Computed values

formula  symmetry  case  theory  remark  result
face-centered cubic Rh  -  diffusion of the Co(Rh)-v(Rh) complex, path: the lowest for long-range travel  PBEsol  -  diffusion barrier 1.68 eV
hexagonal Ti2AlC  #194  diffusion of interstitial ruthenium  HSE06 on r2SCAN geometries  not checked against measurements; a hybrid on so coarse a k-mesh is unreliable in a metal  barrier to migration parallel to the (001) plane 0.63 eV